First-principles data

Formula  Case  Functional  In-Cl distance (center to ligand) [Å]  In-O distance (center to ligand) [Å]  Cl-In-Cl angle [degrees]  Cl-In-O angle [degrees]  O-In-O angle [degrees]
gaseous InCl2(hfac)⁻  doublet, anion of: dichloro(hexafluoroacetylacetonato)indium  ωB97X-D3(BJ)  2.340  2.046  112  112  96